compound; space group; theory; remark; energy relative to the composition-weighted average of KWO3 and RbWO3 in their Pm-3m forms [meV atom⁻¹]
RbKW2O6; Fm-3m; DFT (PBEsol); doubtful: the cell and its end members may not have kept one structure; 1.865